RPBE//rev-vdW-DF2 predicts that the reaction SiH2I* → SiH2* + I* on Si/Ti-terminated Ti5Si3(0001) (remark: the program warned about an electronic state; a lower path, on which other bonds change too, may exist; a much lower path may exist; no saddle was found on the path) has a barrier along the proposed path, relative to the adsorbed reactant of 1.02 eV.
rev-vdW-DF2 gives CoH(PF3)4(ads) → CoH(PF3)3(ads) + PF3(ads) on CoSi2(111) (Si termination, Co precoverage 6.1 nm⁻²) (1.49 nm² cell) (remark: this method missed its lab check on clean surfaces' barriers; an adsorbed state may be short-lived; the program warned about an electronic state; no saddle, as the path falls straight to the products; further bonds break past the saddle; the top lies below the separated reactants or products) a barrier along the proposed path, relative to the adsorbed reactant of -0.01 eV.